Calculated properties

Compound; Space group; Case; Method; Remark; Result; expt.
hexagonal Mn3Ge; -; +2.4% biaxial strain in the (11-20) plane, other dimensions held; DFT (PBEsol); -; "density of states within about 0.2 eV of the Fermi level 1.186 states/eV per atom; spin polarisation near the Fermi level 36.24 %; largest spin moment on one atom 1.600 μB; energy relative to the unstrained cell 17.35 meV/atom; mean in-plane stress, positive in tension 10.14 GPa"; unstrained Mn3Ge (hexagonal, P63/mmc): ordered moment 2 μB (for Mn, neutron diffraction)
InCdLi2; F-43m, #216; on the lattice of Li2IrIn; BEEF-vdW; -; "density of states within about 0.2 eV of the Fermi level 0.221 states/eV per atom; mean Fermi velocity 11.90 10⁵ m/s"; -
Rb3PTe4; I-43m, #217; -; HSE06 hybrid DFT; doubtful: it includes the strain energy of another functional's geometry; energy of formation -0.70 eV per atom; -
Ge2Sn4Se5Te; P3m1, #156; -1.5% biaxial strain in the (11-20) plane, other dimensions held; SevenNet-l3i5 (machine-learned potential); -; lowest optical phonon at the zone centre (negative if imaginary) 26.35 cm⁻¹; -
TaMn4Ru; F-43m; -; HISS; -; volume 12.0 Å³ per atom; -
Zn3CaSe4; P-43m, #215; -; r2SCAN meta-GGA; -; volume 25.6 Å³ per atom; -
Al3GaInAs5; Imm2, #44; on the lattice of InGaAl3P5; r2SCAN meta-GGA; without LO-TO splitting; top optical phonon 427 cm⁻¹; -
YGe3; Cmcm, #63; +1.6% biaxial strain in the (010) plane; DFT (PBEsol); -; "longest distance from Y to its first shell of neighbours 3.212 Å; strain normal to the (010) plane -1.061 %"; -
GaIr2YCa; Imm2, #44; +3% shear strain between [001] and [100]; SCAN; -; computed band gap 0.00 eV; -
GeSi3C6; Cm; at 15 GPa; r2SCAN+SOC; -; density of states within about 0.2 eV of the Fermi level 0.137 states/eV per atom; -
Hf2SnSiO8; P2/m, #10; -; DFT (PBEsol); -; volume 11.3 Å³ per atom; -
InTi2; Cmcm, #63; -2.25% biaxial strain in the (001) plane; r2SCAN meta-GGA; -; "density of states within about 0.2 eV of the Fermi level 0.792 states/eV per atom; energy relative to the unstrained cell 15.86 meV/atom; mean in-plane stress, positive in tension -6.512 GPa"; -